Computed values

With MACE-MPA-0 (machine-learned potential), we obtain for Ni$_{2}$AuGa (Fm-3m) a ΔE$_{f}$ of -0.16 eV per atom.
Calculations on YCu2As2 (P-3m1) with optB88-vdW yield a ΔE$_{f}$ of -0.61 eV per atom.